First-principles data

compound & method & TS Mo···C distance (bond cleavage) [angstrom] & modulus of the imaginary harmonic frequency of the transition structure on a rigid slab [cm⁻¹] & net Bader charge of the adsorbate at the transition state [e] & ZPE correction to Ea,fwd [eV] \\
\hline
reaction MoH2(cyclo[C(CH2CH2)CHCHCHCH])(EtCp)* → MoH2(EtCp)* + cyclo[C(CH2CH2)CHCHCHCH]* on Mo(110) & rev-vdW-DF2 & 2.93 & 107 & -1.85 & -0.08 \\